anatase TiO₂ supercell of 16 formula units with 1 In substituting for Ti and 1 F for O, lowest arrangement found, stress-free, space group Pmm2, the ideal anatase cell's axes a ≤ b | PBEsol on r2SCAN+rVV10 geometries (remark: not checked against measurements) | average oxygen Born charge along a -3.05 e | site-averaged b-axis Born effective charge of oxygen -3.23 e | average Born effective charge of O along the c axis -2.80 e | average fluorine Born charge along a -3.34 e | site-averaged b-axis Born effective charge of fluorine -0.82 e | average Born effective charge of F along the c axis -1.11 e
BaTiO₃-based perovskite alloy with 1 Ca on the Ba sublattice and 1 Zr on the Ti sublattice per 8 formula units, one quasi-random cell, stress-free, space group R3m, pseudocubic axes a ≤ b ≤ c | PBEsol on r2SCAN+rVV10 geometries (remark: not checked against measurements) | average oxygen Born charge along a -2.95 e | site-averaged b-axis Born effective charge of oxygen -2.95 e | average Born effective charge of O along the c axis -2.95 e
CaO:Be (rock salt, 4 Be_Ca in 16 f.u.), one quasi-random cell, stress-free, space group P1, pseudocubic axes a ≤ b ≤ c | PBEsol on r2SCAN+rVV10 geometries (remark: not checked against measurements) | average oxygen Born charge along a -2.16 e | site-averaged b-axis Born effective charge of oxygen -2.18 e | average Born effective charge of O along the c axis -2.11 e
N-substituted BaTiO₃ perovskite (2 N replacing O, 1 O vacancy, 8-f.u. cell), lowest arrangement found, stress-free, space group P1, pseudocubic axes a ≤ b ≤ c | PBEsol on r2SCAN+rVV10 geometries (remark: not checked against measurements) | average oxygen Born charge along a -3.28 e | site-averaged b-axis Born effective charge of oxygen -2.95 e | average Born effective charge of O along the c axis -2.77 e | average nitrogen Born charge along a -2.08 e | site-averaged b-axis Born effective charge of nitrogen -3.77 e | average Born effective charge of N along the c axis -4.00 e
Sr₅Ti₄O₁₃:Al,Nb (RP structure, 1 Al_Ti and 1 Nb_Ti per 2 f.u.), lowest arrangement found, stress-free, space group C2, the ideal Ruddlesden-Popper cell's axes a ≤ b | PBEsol on r2SCAN+rVV10 geometries (remark: not checked against measurements) | average oxygen Born charge along a -3.00 e | site-averaged b-axis Born effective charge of oxygen -3.00 e | average Born effective charge of O along the c axis -2.83 e
Ba₄Ti₃O₁₀ member of the Ruddlesden-Popper homologous series, (001) film at 0% biaxial strain, space group Fmm2, the ideal Ruddlesden-Popper cell's axes a ≤ b | PBEsol on r2SCAN+rVV10 geometries (remark: not checked against measurements) | average oxygen Born charge along a -2.96 e | site-averaged b-axis Born effective charge of oxygen -2.96 e | average Born effective charge of O along the c axis -2.90 e
Zr-doped rock-salt MgO (1 Zr replacing Mg, 1 Mg vacancy, 16 formula units), lowest arrangement found, stress-free, space group I4/mmm, pseudocubic axes a ≤ b ≤ c | PBEsol on r2SCAN+rVV10 geometries (remark: not checked against measurements) | average oxygen Born charge along a -2.03 e | site-averaged b-axis Born effective charge of oxygen -2.03 e | average Born effective charge of O along the c axis -2.02 e